When B₄ScTi (#191) (spin-orbit: if heavy) is calculated with r2SCAN meta-GGA, the electrical resistivity due to phonon scattering at room temperature in the direction of highest conductivity (r²SCAN plus any spin-orbit coupling correction) is 6.75 uOhm cm, the ρ_max/ρ_min over directions (r2SCAN, SOC-corrected where applicable) is 1.18, the r2SCAN Ziman electron-phonon resistivity at 77 K, SOC-corrected where applicable is 0.16 uOhm cm, the relative increase in electron-phonon resistivity with temperature at room temperature in r²SCAN (spin-orbit correction included, if any) is 0.561 % per K, the Drude relaxation time at room temperature (r2SCAN, with any spin-orbit correction) is 24.2 fs and the ω_p (r2SCAN + SOC correction, if any) is 5.33 eV.
When AgCd₄P₁₁ (#216) is calculated with r2SCAN meta-GGA, the computed band gap is 0.33 eV.
When Fe₂MgO₄(331) surface (#227) is calculated with r²SCAN+U (remark: may be polar), the surface formation energy is 1.63 J m-2.
We ran r²SCAN+U with independent particles and r²SCAN+U's gap, where absorption reaches 1 per μm on Fe₂MnO₆Ti (#148) (remark: by direct transitions alone, 0.07 eV above the indirect gap) and found that its threshold energy hν for an absorption coefficient of 1 per micron is 1.40 eV.
When CuFSrTe (#129) is calculated with HSE06 hybrid DFT, the computed E_g (direct) is 2.54 eV.
We ran r²SCAN+U on Bi₁₇O₃₃W₃ (#1) (remark: without LO-TO splitting) and found that its ω_max(Γ) is 849 cm^-1.
When Cu₂K₄O₃ (#2) is calculated with r²SCAN+U, the density ρ is 2.81 g/cm^3 and the signed distance to the hull of all other phases (positive above) is 33 meV atom⁻¹.
When Ca₃HgO₁₂Ti₄ (#11) is calculated with r²SCANh, the magnetization M is 0.00 Bohr magnetons per atom.
We ran the Boltzmann equation for a metal (on r²SCAN's electron-phonon coupling, with PBEsol's spin-orbit correction) on AcInBiSb (P21/m) (spin-orbit: if heavy) and found that its phonon-limited electrical resistivity at room temperature (r2SCAN, including any spin-orbit correction) is 59.70 uOhm cm, its electrical resistivity due to phonon scattering at room temperature in the direction of highest conductivity (r²SCAN plus any spin-orbit coupling correction) is 38.41 uOhm cm, its ρ_max/ρ_min over directions (r2SCAN, SOC-corrected where applicable) is 13.11, its electron MFP at room temperature (r²SCAN, incl. SOC correction if any) is 6.5 nm, its Drude relaxation time at room temperature (r2SCAN, with any spin-orbit correction) is 8.3 fs and its r2SCAN square-wire resistivity ρ (w = 8 nm, T = 300 K, any SOC correction included) is 75.4 uOhm cm.
We ran r²SCAN+rVV10 on B₂Se₄Zn(100) surface (#82) and found that its surface formation energy is 0.69 J m-2.
We ran r2SCAN meta-GGA on O₆PbW₂(221) surface (#225) and found that its workfunction is 4.07 eV.
When AlMgP₂Rb (#10) is calculated with HSE06 hybrid DFT, the E_form is -0.74 eV/atom.
When CsCu₃Se₂ (#12) is calculated with r²SCAN+rVV10, the B_0 is 45 GPa.
When the (10-11) surface of hexagonal ReB2 (P63/mmc) is calculated with r2SCAN meta-GGA, the surface formation energy is 3.93 J m-2.
When Mo4N3H (P63/mmc) is calculated with DFT (PBEsol), the B_0 is 359 GPa.
When AlAuCd₂S₄ (#121) is calculated with r2SCAN meta-GGA, the computed band gap is 1.18 eV.
We ran optB86b-vdW on Bi₄Po₃ (#166) and found that its density ρ is 9.60 g/cm^3, its signed distance to the hull of all other phases (positive above) is -9 meV atom⁻¹ and its electronic DOS g(E_F) is 0.03 per eV per atom.
We ran Boltzmann equation in PET-MAD, on a structure that the potential relaxed and DFT didn't, with K's mass set to 132.9 on BeKP (#62) (temperature: 300, mass of: K, mass: 132.9) and found that its orientationally averaged κ_ph at room temperature from the BTE with a machine-learned force field and an artificial mass for one element is 3.61 W/(m·K), its lattice thermal conductivity along the most conductive direction at room temperature from the Boltzmann transport equation (machine-learned potential, atomic mass of one element changed) is 9.23 W/(m·K), its smallest principal value of the MLIP-based BTE lattice thermal conductivity tensor at room temperature with the mass of one element artificially altered is 0.77 W/(m·K), its κ_lat anisotropy (max/min) at room temperature from the phonon BTE using an ML potential, with mass substitution on one element is 11.97, its average κ_L at room temperature without isotope scattering (MLIP, BTE, one element's mass altered) is 3.61 W/(m·K) and its MLIP-BTE average phonon linewidth normalized by frequency at room temperature with mass substitution on one element is 3.80 %.
We ran r2SCAN meta-GGA on the (011) surface of TlAgZn2As2Se6 (I222) and found that its surface formation energy is 0.34 J m-2.
We ran Boltzmann equation in PET-MAD, on a structure that the potential relaxed and DFT didn't on B₂Ca₂O₁₂TeZr₂ (#5) (temperature: 300) and found that its MLIP-BTE ⟨κ_lat⟩ at room temperature is 4.53 W/(m·K), its lattice contribution to the thermal conductivity at room temperature, maximum over all directions (Boltzmann transport, machine-learnt potential) is 5.85 W/(m·K), its lattice thermal conductivity along the least conductive direction at room temperature (BTE, machine-learned potential) is 3.70 W/(m·K), its κ_L,max/κ_L,min at room temperature (MLIP, BTE) is 1.58, its average isotopically pure lattice thermal conductivity at room temperature (BTE, machine-learning potential) is 4.57 W/(m·K) and its average phonon linewidth-to-frequency ratio at room temperature from the Boltzmann transport equation with a machine-learned interatomic potential is 1.64 %.
When the (01-18) surface of HfZr (R-3m) is calculated with r²SCAN+D4, the workfunction is 3.98 eV.
When MgTe (#225) (temperature: 600, bands: hse06, carriers: electrons, doping: 19) is calculated with perturbation theory (r²SCAN), the high-frequency dielectric constant used as input to AMSET is 7.5.
We ran HSE06+D3 on MoS₂ (#194) and found that its computed E_g (direct) is 2.27 eV, its density ρ is 5.33 g/cm^3 and its signed distance to the hull of all other phases (positive above) is -258 meV atom⁻¹. When it is measured, the density is 4.9 g/cm³ (2H).
We ran HSE06 with spin-orbit coupling on Al₂BiHgLiTe₃ (#25) and found that its HSE06+SOC band gap is 0.07 eV, its HSE06 spin splitting at the valence band maximum is 73 meV, its linear-in-k spin-splitting parameter of the valence band edge from HSE06 is 3.99 eV Å, its Rashba contribution to the spin texture at the valence band edge (HSE06) is 66 %, its HSE06 VB-edge uniaxial spin fraction is 98 % and its overall uniaxial spin fraction at the valence band maximum in HSE06 is 93 %.